First-principles data

At the ωB97X-D3(BJ) level, the gas-phase reaction PtF6 + H2O2 → Pt(OOH)F5 + HF shows a H-F distance (new bond in the second product) of 0.93 Å and a H-F Mayer bond order (new bond in the second product) of 0.97. According to ωB97X-D3(BJ), the activated complex in the gas-phase protolytic reaction between RuO(OH)F3 and H2O that yields RuO(OH)2F2 and HF (singlet-state reaction) has a H-F distance (forming bond) of 1.17 Å and a H-F Mayer bond order (forming bond) of 0.45. At the ωB97X-D3(BJ) level, the RuOF4 + HF → Ru(OH)F5 addition transition state in the gas phase (along the triplet reaction coordinate) (remark: spin-contaminated) shows a H-F distance (breaking bond) of 1.17 Å, a H-F Mayer bond order (breaking bond) of 0.46, a Ru-F distance (forming bond) of 2.03 Å, a Ru-F Mayer bond order (forming bond) of 0.51, a H-O distance (forming bond) of 1.25 Å and a H-O Mayer bond order (forming bond) of 0.46. At the ωB97X-D3(BJ) level, the first-order saddle point along the gas-phase silylation pathway from InF3 + SiHCl3 to In(SiCl3)F2 + HF (singlet-state reaction) shows a H-F distance (forming bond) of 1.10 Å and a H-F Mayer bond order (forming bond) of 0.53. At the ωB97X-D3(BJ) level, the activated complex in the gas-phase protolytic reaction between RuHF4 and H2 that yields RuH2F3 and HF (quartet path, step 1 of 2) shows a H-F distance (bond that the reaction forms) of 1.12 Å and a H-F Mayer bond order (bond that the reaction forms) of 0.50. According to ωB97X-D3(BJ), the gas-phase adduct of Hf(OH)F3 with H2O preceding protonolysis to Hf(OH)2F2 and HF (singlet state) has a H-F distance (bond that the reaction forms) of 2.43 Å and a H-F Mayer bond order (bond that the reaction forms) of 0.00. According to ωB97X-D3(BJ), the reactant complex of the gas-phase protolysis TiF4 + CH3CH2OH → Ti(CH3CH2O)F3 + HF (singlet) has a H-F distance (bond that the reaction forms) of 2.49 Å and a H-F Mayer bond order (bond that the reaction forms) of 0.00. According to ωB97X-D3(BJ), the transition state of the gas-phase protolysis HfF3I + HI → HfF2I2 + HF (singlet path) has a H-F distance (forming bond) of 1.28 Å and a H-F Mayer bond order (forming bond) of 0.30.